DFT results

- hexagonal MoSe₄W (P6̄m2, hexagonal): optB88-vdW V/N 21.4 Å3/atom